Simulation summary

| Formula | Space group | Case | Functional | EA [eV] | measured |
|---|---|---|---|---|---|
| NaCl-type barium monoselenide | - | (001) slab, t_film = 10.0 Å | r2SCAN | 2.03 | BaSe (cubic, Fm-3m): electron affinity 0.95 eV (298 K) |
| tetragonal GaAl₂As₃ | I-4m2, No. 119 | (100) slab, t_film = 8.1 Å | BLYP | 3.75 | - |
| 2H-tungsten telluride | - | atomically thin sheet, 4L | rev-vdW-DF2 | 3.96 | - |
| orthorhombic GeSiO₄ | Cmmm, No. 65 | (010) slab, t_film = 15.3 Å | PBE | 5.92 | - |